DFT results

We ran ωB97M-V/SMD//B3LYP-D4 on the second transition state in the aqueous cleavage of the Zn-S bond of Zn(OH)(H2O)2-SH (a cluster model of ZnS) by HCl (3 further explicit waters, etchant at 1 mol/L, its parts already together, a path on which the metal first binds the new group; at this point: Zn-S breaks) and found that its Zn(central)–S(leaving) Wiberg index is 0.07, its intrinsic atomic orbital (IAO) charge on the Zn center is 1.50 e and its q_IAO(leaving S) is -0.85 e.